DFT results

## HfO2 in the tetragonal P42/nmc phase with 6.25% yttrium and 6.25% tantalum substitution on the cation sublattice, clamped to the polar phase's (001) plane at -2% biaxial strain, in its own lowest orientation, one quasi-random Hf28Y2Ta2O64 cell
DFT-PBEsol results
remark: the same calculation in r2SCAN+rVV10 missed its lab check; the tetragonal cell is distorted, and is tetragonal only on average
total energy relative to the ferroelectric orthorhombic (Pca2_1) film: 36.6 meV per formula unit

## tetragonal (P42/nmc) HfO2 with uncompensated O vacancies on 3.12% of the O sites, clamped to the polar phase's (001) plane at -2% biaxial strain, in its own lowest orientation, Hf32O62 cell
DFT (LDA) results
remark: the same calculation in r2SCAN+rVV10 missed its lab check
total energy relative to the ferroelectric orthorhombic (Pca2_1) film: 53.7 meV per formula unit